| formula | space group | method | result |
|---|---|---|---|
| Ba16BeMn7I48 | P-1, #2 | r²SCAN+U+rVV10 | calculated SOC-corrected band gap 3.30 eV |
| Mg8Ge7SiAs12P4 | P1 | r²SCANh | calculated SOC-corrected band gap 1.98 eV; ρ 3.85 g cm⁻³; E_hull (compound itself excluded from the hull) 15 meV per atom |
| Ga32O47S | C2, #5 | B3LYP | calculated SOC-corrected band gap 3.81 eV; ρ 6.22 g cm⁻³; E_hull (compound itself excluded from the hull) 93 meV per atom |
| Sr8BeMn3Ge8O4S24 | I-4 | HSE06 | calculated SOC-corrected band gap 3.36 eV |